SevenNet-l3i5 (machine-learned potential) gives monoclinic GeHfN2O in Cm a Debye temperature derived from elastic moduli of 353.7 K.
DFT-PBE gives TlSe-type TlInSe2 an E_f of -0.53 eV per atom.